We ran SOGGA on TiSiC2 (No. 160) (+0.5% uniaxial deformation along [0001]) and found that its energy difference ΔE with respect to the unstrained lattice is 0.279 meV/atom and its applied uniaxial stress (σ > 0 for tension) is 1.630 GPa.